Calculated properties

DD-RSH-CAM gives an Au interstitial defect in h-BN a shortest Au–N separation, defect charge +1 of 2.13 Å, a shortest Au–B separation, defect charge 0 of 2.13 Å and a shortest Au–B separation, defect charge -1 of 2.06 Å. DD-RSH-CAM predicts that Au replacing Si in β-Si₃N₄ has a shortest Au–N separation, defect charge -1 of 2.01 Å, an off-centre displacement of the Au atom at charge -1 of 0.23 Å, a shortest Au–N separation, defect charge -2 of 2.05 Å, an off-centre displacement of the Au atom at charge -2 of 0.15 Å, a shortest Au–N separation, defect charge -3 of 2.01 Å and an off-centre displacement of the Au atom at charge -3 of 0.58 Å. r2SCAN gives an Au interstitial defect in AlN a shortest Au–N separation, defect charge +2 of 1.98 Å, a shortest Au–N separation, defect charge +1 of 1.98 Å, a shortest Au–N separation, defect charge 0 of 2.07 Å and a shortest Au–N separation, defect charge -1 of 2.14 Å.